According to r2SCAN meta-GGA, BaSrZnBi2 (Cmc2_1, orthorhombic) has a lattice constant a of 4.856 Å, a lattice constant b of 18.53 Å, a lattice constant c of 7.958 Å, a density of 6.568 g/cm³, a mean distance to the nearest neighbour of 3.104 Å and a mean distance from Zn to its 6 nearest neighbours of 3.064 Å.